Crystal, Space group, Functional, Remark, Mean magnitude of the group velocity on the Fermi surface [10⁵ m/s]
orthorhombic nickel trialuminide, Pmmm, PBEsol, doubtful, 7.475
hexagonal CaRhP, P-6m2, OFR2, -, 4.782